First-principles data

SCAN+rVV10 run on CSi3 in P-6m2, biaxially strained by +1.5% in the (0001) plane finished: mean density of states in a window of roughly ±0.2 eV centred on EF = 0.114 states/eV per atom, E(ε) − E(0) = 5.483 meV per atom, mean in-plane stress (negative in compression) = 4.043 GPa
LDA run on Ti4VPd3 intermetallic in P4/mmm finished: mean density of states in a window of roughly ±0.2 eV centred on EF = 1.200 states/eV per atom
AM05 run on CrB-type YSi, under uniaxial strain of +1.6% in the [100] direction, other dimensions fixed finished: mean density of states in a window of roughly ±0.2 eV centred on EF = 0.536 states/eV per atom, average vF = 4.334 10⁵ m/s
WC run on WPtRu intermetallic in P4/nmm finished: mean density of states in a window of roughly ±0.2 eV centred on EF = 0.616 states/eV per atom
vdW-DF-cx run on strontium iridium aluminum silicide (Sr2Ir2AlSi) in P4mm, (001) in-plane biaxial strain of -4.5%, no out-of-plane cell relaxation finished: mean density of states in a window of roughly ±0.2 eV centred on EF = 0.589 states/eV per atom, E(ε) − E(0) = 66.53 meV per atom, mean in-plane stress (negative in compression) = -11.20 GPa
PBEsol run on beryllium manganese telluride (BeMn3Te4) in P3m1 (remark: not the ground state) finished: mean density of states in a window of roughly ±0.2 eV centred on EF = 0.652 states/eV per atom, spin polarization near EF = -74.52 %, G_VRH = 12.61 GPa, Young's modulus (Voigt–Reuss–Hill average) = 34.11 GPa, elastic stiffness c11 = 49.98 GPa, elastic stiffness c12 = 24.31 GPa
vdW-DF run on lanthanum iridium aluminum boride (LaIr2Al2B) in P4/mmm finished: mean density of states in a window of roughly ±0.2 eV centred on EF = 0.854 states/eV per atom
PBEsol run on CGe2 in I4_1/amd finished: mean density of states in a window of roughly ±0.2 eV centred on EF = 0.188 states/eV per atom
PBEsol run on lonsdaleite-type Sn, biaxially strained by -0.5% in the (0001) plane finished: mean density of states in a window of roughly ±0.2 eV centred on EF = 0.054 states/eV per atom, E(ε) − E(0) = 0.742 meV per atom, mean in-plane stress (negative in compression) = -0.479 GPa
HSE06 run on BaRhAl6 intermetallic in P4/mmm finished: mean density of states in a window of roughly ±0.2 eV centred on EF = 0.344 states/eV per atom
HSE06 run on SrRhSi in P4/nmm finished: mean density of states in a window of roughly ±0.2 eV centred on EF = 0.415 states/eV per atom, G_VRH = 32.56 GPa, Young's modulus (Voigt–Reuss–Hill average) = 76.66 GPa, elastic stiffness c11 = 142.7 GPa, elastic stiffness c12 = 46.99 GPa, elastic stiffness c13 = 17.44 GPa
LDA run on WVSiGe3 in Amm2 finished: mean density of states in a window of roughly ±0.2 eV centred on EF = 0.367 states/eV per atom
PBEsol+SOC run on LaCoGa5 intermetallic in P4/mmm finished: mean density of states in a window of roughly ±0.2 eV centred on EF = 0.334 states/eV per atom
LDA (VWN) run on La2MnSn in R3m (remark: not the ground state) finished: mean density of states in a window of roughly ±0.2 eV centred on EF = 1.444 states/eV per atom, average vF = 1.702 10⁵ m/s, spin polarization near EF = -56.93 %, maximum spin magnetic moment on a single atom = 3.330 μB
LDA run on HgNi in Pm-3m, -1.5% biaxial strain in the (001) plane finished: mean density of states in a window of roughly ±0.2 eV centred on EF = 0.617 states/eV per atom, average vF = 5.358 10⁵ m/s
r2SCAN run on Ag5Cu3 intermetallic in P4/mmm, -0.75% strain applied along the [110] axis finished: mean density of states in a window of roughly ±0.2 eV centred on EF = 0.262 states/eV per atom